DFT results

| crystal | symmetry | case | method | remark | result |
|---|---|---|---|---|---|
| Hf4ZrRh | P4/mmm | - | r²SCAN | - | E_form -0.30 eV per atom |
| CaK2Se2 | P-3m1 | +0.8% (10-10) biaxial strain | PBEsol | - | me* 0.25 m_e |
| Sr2PbS3 | Immm | - | GLLB-SC | - | directionally averaged hole effective mass (harmonic mean) 0.516 m_e |
| Ge2H6O2S | Cmcm | - | TPSS | - | me* 0.82 m_e |
| LuOI | P4/nmm | at the lattice parameters of NpOI | HSE06+D3(BJ) | - | theoretical electronic band gap 4.13 eV |
| Cd4S3Te | Pm | - | PBEsol | without LO-TO splitting | highest optical phonon frequency at Γ 283 cm-1 |
| MgTaRuCu | P4222 | - | PET-OMAD-S (machine-learned potential) | - | incompressibility 148 GPa |
| Ti2Pt3S3Se7 | P3m1 | - | r2SCAN+D3(BJ) | - | mean atomic volume 20.9 Å^3/atom |
| Ag2MnSiSe4 | I-4 | - | PBEsol | - | E_form -0.24 eV per atom |
| LaCuF4 | P4/mmm | - | RPA@r2SCAN | doubtful: it includes the strain energy of another functional's geometry | E_form -3.14 eV per atom |
| W3MoO12 | I4mm | ε_[100] = -1.2%, uniaxial | TASK | - | absorption edge at α = 10 μm⁻¹ 2.474 eV; reflectance R at λ = 589 nm 22.19 %; 589 nm refractive index 2.778; 193 nm refractive index 1.236; imaginary refractive index (193 nm) 1.237 |
| Zr2IrRu3 | R-3m | +1.5% (0001) biaxial strain | HSEsol | doubtful: the average over energy may be far from the value at the Fermi level itself, and can even change the other way | mean density of states in a window of roughly ±0.2 eV centred on EF 0.665 states/eV per atom |
| FeNi6 | R-3m | - | MACE-MPA-0 (machine-learned potential) | - | mean atomic volume 11.1 Å^3/atom |
| CSi5 | R32 | - | r²SCAN | - | theoretical electronic band gap 0.51 eV |
| Mn3CoPd2 | P4/mmm | - | LDA | - | mean density of states in a window of roughly ±0.2 eV centred on EF 0.762 states/eV per atom; spin polarization near the Fermi level 14.82 %; maximum atom-resolved spin moment 3.655 Bohr magnetons |
| La2SnO | P4/nmm | - | PBEsol | - | unit-cell parameter a 4.711 Å; cell parameter along the c axis 9.234 Å; D_calc 6.686 g/cm³; mean nearest-neighbour distance 2.634 Å |